DFT results

SrCuZn(PO4)2 (P-1) | HSE | computed least direct gap 4.27 eV
V4GaSnC2 (vanadium gallium tin carbide) (P-6m2) | r²SCAN | field gradient Vzz (Ga) -13.2 ×10²¹ V/m² | field gradient's asymmetry (Ga) 0.00 | quadrupole coupling size (Ga) 54.5 MHz | highest NQR line (Ga) 27.2 MHz | field gradient Vzz (Sn) -26.1 ×10²¹ V/m² | field gradient's asymmetry (Sn) 0.00
CrMoF6 (chromium molybdenum fluoride) (R-3) | r²SCAN+U | electron mass (in the ab plane) 2.0 m_e | electron mass (along c) 1.8 m_e
Zr2Ni intermetallic (Pnma) | r²SCAN | states at the Fermi level per eV per atom of its element (Zr 4d) 0.76 | states at the Fermi level per eV per atom of its element (Ni 3d) 0.36